DFT results

* Cd2HgZnTe2SeS (space group No. 25): PBEsol transverse speed of sound in a polycrystal 1.631 km/s, elastic Debye temperature 178.5 K
* Ta3Ga2B2 (space group No. 71): PBEsol transverse speed of sound in a polycrystal 3.098 km/s, elastic Debye temperature 436.8 K
* InGa3Al4P8 (space group No. 160): PBEsol transverse speed of sound in a polycrystal 3.677 km/s, elastic Debye temperature 442.0 K
* Tl4IrO4 (space group No. 12): PBEsol transverse speed of sound in a polycrystal 1.052 km/s, elastic Debye temperature 129.5 K
* TaAgPd (space group No. 40): r2SCAN transverse speed of sound in a polycrystal 2.033 km/s, elastic Debye temperature 269.3 K
* Sr2MnMgO2Se2 (space group No. 8): PBEsol transverse speed of sound in a polycrystal 2.477 km/s, elastic Debye temperature 299.6 K
* Ga2Al2BP5 (space group No. 160): PBEsol transverse speed of sound in a polycrystal 4.055 km/s, elastic Debye temperature 507.1 K
* AgTlSnClF5 (space group P1): PBEsol transverse speed of sound in a polycrystal 1.033 km/s, elastic Debye temperature 126.1 K